Calculated properties

PBE gives a V_Zn⁰ center in HgZnTe₂ [R3m, no. 160] (in-plane biaxial strain of +2.4%, (0001) orientation (pseudocubic {111}), 28-atom simulation cell) (remark: doubtful) a total spin magnetic moment of the cell of 0.351 Bohr magnetons and a largest local spin magnetic moment μ_spin of 0.049 Bohr magnetons.
r²SCAN predicts that the (001) facet of galena (PbS) (film thickness 9.0 Å) has an E_vac − E_VBM of 4.65 eV. Experiment gives PbS (Fm-3m) an ionisation energy of 5 eV (photoemission threshold).
PBEsol gives a Cl_S center (site 2 of 2) in alpha-NaS (with 8.33% chlorine) an a of 7.561 Å, a cell parameter along the c axis of 5.286 Å, an average nearest-neighbor distance at the doped site of 2.817 Å and a change in cell volume per atom of -0.392 %.
r²SCAN gives a neutral Ta vacancy (6-fold site) in TaMoN2 [P3] (36-atom cell, from the pure elements) a formation enthalpy of 1.03 eV.
PET-MAD-S 1.6 (machine-learned potential) gives the (010) surface of BaH2 [Pnma] (10.3 Å film) a surface energy γ of 0.53 J/m².
PBE predicts that the (110) facet of AlCu [P4/mmm, no. 123] (film thickness 7.9 Å) has a D(E) averaged from about 0.2 eV below to about 0.2 eV above EF of 0.332 states/eV per atom.
mBJ gives a neutral Ti vacancy in Mg2TiSiO6 [R3] (40-atom cell) a total spin magnetic moment of the cell of 4 Bohr magnetons and a largest local spin magnetic moment μ_spin of 0.731 Bohr magnetons.
PET-OMat-S (machine-learned potential) gives Zn substituting for Al (site 1 of 2) in NbNiAl2 [I-4m2] (1 in 18) a substitutional energy of 0.66 eV.